{"formula": "OsY–a-Al2O3 interface", "xc": "r²SCAN with HSE06 band edges", "remark": "a learned potential made the glass; doubtful", "EF − Ev at the interface [eV]": 5.023}
{"formula": "a-Sn0.7La0.3O1.85 on a GaN substrate", "xc": "r²SCAN with hybrid band edges", "remark": "a learned potential made the glass", "valence-edge offset (barrier for holes) [eV]": 1.251}